compound & system & method & remark & result \\
\hline
the aqueous cleavage of the Si-N bond of Si(OSiH3)3-NHSiH3 (a cluster model of silicon oxynitride) by acid hydrolysis with H3O⁺ & 3 further explicit waters, etchant at 1 mol/L, associative path & LC-ωPBE-D3(BJ)/SMD//B3LYP-D4 & this method missed its lab check; the change with temperature is unreliable; ωB97M-V's Si-N barriers are far below those from measured etch rates & log10(k_Eyring/s⁻¹) per bond at 80 °C with 1 mol/L etchant 3.2; log10(k_Eyring/s⁻¹) per bond at 160 °C with 1 mol/L etchant 3.1 \\
neutral Ge–Si bond hydrolysis in Ge(SiH₃)(OH)₂–SiH₃ (SiGe cluster model) in water & associative mechanism, in pure water, 3 extra water molecules treated explicitly & ωB97M-V/C-PCM//B3LYP-D4 & this method missed its lab check; the change with temperature is unreliable; ωB97M-V's barriers for Ge and SiGe are far above those from measured etch rates & log10 of the pseudo-first-order Eyring rate constant per bond in s⁻¹ at 80 °C in pure water -13.0; log10 of the pseudo-first-order Eyring rate constant per bond in s⁻¹ at 160 °C in pure water -9.9 \\
SiH₂F-SiH₃ + HO₂⁻ reaction in water (Si–Si bond oxidation, silicon cluster model) & 1 M etchant, +3 explicit H2O, multi-step oxidation & PBE0-D3(BJ)/SMD//B3LYP-D4 & this method missed its lab check; the change with temperature is unreliable & log10(k_Eyring/s⁻¹) per bond at 80 °C with 1 mol/L etchant 8.5 \\
the aqueous cleavage of the Si-O bond of Si(OH)3-OGa(OH)2(H2O) (a cluster model of a silicate of Ga) by HF with H3O⁺ & 3 further explicit waters, etchant at 1 mol/L, its parts already together, associative path & ωB97M-V/C-PCM//B3LYP-D4 & this method missed its lab check; the change with temperature is unreliable; the metal has fewer neighbors than in many solids, so may react far more easily than its film; the metal may hold too few waters; forms with a further bridge, which can be much lower, were left out & lg(k/s⁻¹) per bond from Eyring theory at 80 °C and c(preassociated etchant) = 1 mol/L 3.8 \\
Si–N bond cleavage in the silicon nitride cluster model Si(NHSiH₃)₃-NH₂ by F⁻ with NH₄⁺ in aqueous solution & 3 extra explicit H2O, [preassociated etchant] = 1 M, associative mechanism & ωB97M-V/C-PCM//B3LYP-D4 & this method missed its lab check; the change with temperature is unreliable; ωB97M-V's Si-N barriers are far below those from measured etch rates & lg(k/s⁻¹) per bond from Eyring theory at 80 °C and c(preassociated etchant) = 1 mol/L 3.4 \\
aqueous-phase reaction of HF with the cyclic silicon nitride cluster SiF₂NH(SiH₂NH)₂ that breaks the Si–N bond of SiF₂-NH & explicit solvation by 3 further H2O, 1 mol dm⁻³ etchant, by an associative mechanism & PBE0-D3(BJ)/SMD//B3LYP-D4 & this method missed its lab check; the change with temperature is unreliable; ωB97M-V's Si-N barriers are far below those from measured etch rates & log10(k_Eyring/s⁻¹) per bond at 80 °C with 1 mol/L etchant 3.2 \\
the aqueous cleavage of the Si-O bond of Si(OSiH3)2(OH)-OH (a cluster model of SiO2) by F⁻ & 3 further explicit waters, etchant at 1 mol/L, associative path & PBE0-D3(BJ)/SMD//B3LYP-D4 & this method missed its lab check; the change with temperature is unreliable & log10(k_Eyring/s⁻¹) per bond at 80 °C with 1 mol/L etchant -2.1 \\
aqueous-phase Si–N bond cleavage by H2O, aided by H₃PO₄, in the SiO_xN_y model cluster Si(OSiH₃)₂(OH)-NHSiH₃ & explicit solvation by 3 further H2O, 1 mol dm⁻³ etchant, by an associative mechanism & r2SCAN-D4/SMD//B3LYP-D4 & this method missed its lab check; the change with temperature is unreliable; ωB97M-V's Si-N barriers are far below those from measured etch rates & log10(k_Eyring/s⁻¹) per bond at 80 °C with 1 mol/L etchant 2.5; log10(k_Eyring/s⁻¹) per bond at 160 °C with 1 mol/L etchant 2.4 \\
acid hydrolysis of the Si–O bond in the low-k organosilicate cluster model Si(OSiH₃)(CH₃)₂-OSiH₃ by aqueous H₃O⁺ & explicit solvation by 3 further H2O, 1 mol dm⁻³ etchant, by an associative mechanism & PBE0-D3(BJ)/SMD//B3LYP-D4 & this method missed its lab check; the change with temperature is unreliable; probably too high, as the hydronium must stay beside the bond & log10(k_Eyring/s⁻¹) per bond at 80 °C with 1 mol/L etchant -2.0; log10(k_Eyring/s⁻¹) per bond at 160 °C with 1 mol/L etchant -0.9 \\
reaction in which Br₂ in water oxidizes the indium–nitrogen bond of the InN model cluster In(OH)₂(H₂O)-NH₂ & 1 M etchant, +3 explicit H2O, multi-step oxidation & r2SCAN-D4/SMD//B3LYP-D4 & this method missed its lab check; the change with temperature is unreliable; rough, as its top isn't a saddle; the metal has fewer neighbors than in many solids, so may react far more easily than its film; the metal may hold too few waters; ωB97M-V's barriers on metals are below measured ones & log10(k_Eyring/s⁻¹) per bond at 80 °C with 1 mol/L etchant 1.7 \\
HF₂⁻-induced B–O cleavage of the anionic cluster [B(OH)₃-OSiH₃]⁻ (a borosilicate glass model) in water & reactants plus 3 explicit H2O, etchant conc. 1 M, dissociative mechanism & PBE0-D3(BJ)/SMD//B3LYP-D4 & this method missed its lab check; the change with temperature is unreliable; continuum solvation is poor at so high a charge & log10(k_Eyring/s⁻¹) per bond at 80 °C with 1 mol/L etchant 5.2 \\
aqueous oxidation of the Si-Si bond of SiH(OSiH3)2-SiH3 (a cluster model of silicon's native oxide) by peracetic acid & 1 M etchant, +3 explicit H2O, multi-step oxidation & LC-ωPBE-D3(BJ)/SMD//B3LYP-D4 & this method missed its lab check; the change with temperature is unreliable & log10(k_Eyring/s⁻¹) per bond at 80 °C with 1 mol/L etchant -3.3 \\
HF-mediated Si–N bond breaking with H₃O⁺ participation in the Si(NH₂)₃-NH₂ cluster model of SiN_x in aqueous media & 3 extra explicit H2O, [preassociated etchant] = 1 M, associative mechanism & r2SCAN-D4/SMD//B3LYP-D4 & this method missed its lab check; the change with temperature is unreliable; ωB97M-V's Si-N barriers are far below those from measured etch rates & lg(k/s⁻¹) per bond from Eyring theory at 80 °C and c(preassociated etchant) = 1 mol/L 8.0 \\
aqueous-phase reaction of H₃PO₄ with SiH(OSiH₃)₂–OSiH₃ (hydrogen silsesquioxane cluster model) that breaks the Si–O bond & explicit solvation by 3 further H2O, 1 mol dm⁻³ etchant, by an associative mechanism & ωB97M-V/C-PCM//B3LYP-D4 & this method missed its lab check; the change with temperature is unreliable & log10(k_Eyring/s⁻¹) per bond at 80 °C with 1 mol/L etchant -0.9; log10(k_Eyring/s⁻¹) per bond at 160 °C with 1 mol/L etchant -0.4 \\
H₂F₃⁻-induced splitting of the Si–N bond of the water-solvated silicon nitride cluster Si(NHSiH₃)₂F-NHSiH₃ & explicit solvation by 3 further H2O, 1 mol dm⁻³ etchant, by an associative mechanism & LC-ωPBE-D3(BJ)/SMD//B3LYP-D4 & this method missed its lab check; the change with temperature is unreliable; ωB97M-V's Si-N barriers are far below those from measured etch rates & log10(k_Eyring/s⁻¹) per bond at 80 °C with 1 mol/L etchant 3.6 \\
OH⁻-induced Si–C bond scission in SiF₃–CH₃ (low-k OSG cluster model) in aqueous solution & 1 further explicit water, etchant at 1 mol/L, associative path & DLPNO-CCSD(T)/CBS//B3LYP-D4 plus ωB97M-V/SMD solvation & this method missed its lab check; the change with temperature is unreliable; with so few waters the separated reactants lie too high, so the etchant seems too reactive & log10(k_Eyring/s⁻¹) per bond at 80 °C with 1 mol/L etchant -10.1 \\
Si-Si bond oxidation by HOCl in water (silicon cluster model SiH₂(SiH₃)-SiH₃) & microsolvated by 3 additional waters, 1 mol/L etchant, concerted oxidation & r2SCAN-D4/SMD//B3LYP-D4 & this method missed its lab check; the change with temperature is unreliable & log10(k_Eyring/s⁻¹) per bond at 80 °C with 1 mol/L etchant 0.8 \\
aqueous In-O scission with OH⁻ as the etching species (In(OH)F(H₂O)-OIn(OH)₂(H₂O) cluster for In₂O₃) & 1 M etchant, +3 explicit H2O, hydrolytic cleavage & PBE0-D3(BJ)/SMD//B3LYP-D4 & this method missed its lab check; the change with temperature is unreliable; the metal has fewer neighbors than in many solids, so may react far more easily than its film; the metal may hold too few waters; ωB97M-V's barriers on metals are below measured ones; forms with a further bridge, which can be much lower, were left out & log10(k_Eyring/s⁻¹) per bond at 80 °C with 1 mol/L etchant 8.4 \\
neutral Zr–O bond hydrolysis in Zr(OH)₃–OZr(OH)₃ (ZrO₂ cluster model) in water & hydrolysis in pure water, 3 additional explicit water molecules & LC-ωPBE-D3(BJ)/SMD//B3LYP-D4 & this method missed its lab check; the change with temperature is unreliable; the metal has fewer neighbors than in many solids, so may react far more easily than its film; the metal may hold too few waters; ωB97M-V's barriers on metals are below measured ones; forms with a further bridge, which can be much lower, were left out & log10 of the pseudo-first-order Eyring rate constant per bond in s⁻¹ at 80 °C in pure water 4.6; log10 of the pseudo-first-order Eyring rate constant per bond in s⁻¹ at 160 °C in pure water 6.0 \\
acid hydrolysis of the In–As bond in the InAs cluster model In(OH)₂(H₂O)-AsH₂ by aqueous H₃O⁺ & 1 M etchant, +3 explicit H2O, hydrolytic cleavage & LC-ωPBE-D3(BJ)/SMD//B3LYP-D4 & this method missed its lab check; the change with temperature is unreliable; the metal has fewer neighbors than in many solids, so may react far more easily than its film; the metal may hold too few waters; ωB97M-V's barriers on metals are below measured ones & log10(k_Eyring/s⁻¹) per bond at 80 °C with 1 mol/L etchant 0.7; log10(k_Eyring/s⁻¹) per bond at 160 °C with 1 mol/L etchant 2.9 \\
OH⁻-induced splitting of the Si–N bond of the water-solvated silicon nitride cluster Si(NHSiH₃)F₂-NHSiH₃ & explicit solvation by 3 further H2O, 1 mol dm⁻³ etchant, by an associative mechanism & ωB97M-V/C-PCM//B3LYP-D4 & this method missed its lab check; the change with temperature is unreliable; ωB97M-V's Si-N barriers are far below those from measured etch rates & log10(k_Eyring/s⁻¹) per bond at 80 °C with 1 mol/L etchant 4.8 \\
Ga–N bond cleavage in Ga(OH)₂(H₂O)-NH₂ (a cluster model of GaN) by H₃PO₄ in aqueous solution & microsolvated by 3 extra waters, 1 mol/L etchant, metal binds the entering ligand first & ωB97M-V/C-PCM//B3LYP-D4 & this method missed its lab check; the change with temperature is unreliable; the metal has fewer neighbors than in many solids, so may react far more easily than its film; the metal may hold too few waters; ωB97M-V's barriers on metals are below measured ones & log10(k_Eyring/s⁻¹) per bond at 80 °C with 1 mol/L etchant 4.0; log10(k_Eyring/s⁻¹) per bond at 160 °C with 1 mol/L etchant 5.7 \\
aqueous cleavage of the Ge-N bond of Ge(OH)3-NHGeH3 (a cluster model of germanium oxynitride) by HF with H3O⁺ & 3 extra explicit H2O, [preassociated etchant] = 1 M, associative mechanism & LC-ωPBE-D3(BJ)/SMD//B3LYP-D4 & this method missed its lab check; the change with temperature is unreliable & lg(k/s⁻¹) per bond from Eyring theory at 80 °C and c(preassociated etchant) = 1 mol/L 4.2 \\
reaction of the F⁻ anion with the silicon nitride model compound Si(OH)₃-NH₂ to break the Si–N bond under aqueous conditions & explicit solvation by 2 further H2O, 1 mol dm⁻³ etchant, by an associative mechanism & LC-ωPBE-D3(BJ)/SMD//B3LYP-D4 & this method missed its lab check; the change with temperature is unreliable; ωB97M-V's Si-N barriers are far below those from measured etch rates & log10(k_Eyring/s⁻¹) per bond at 80 °C with 1 mol/L etchant 5.2 \\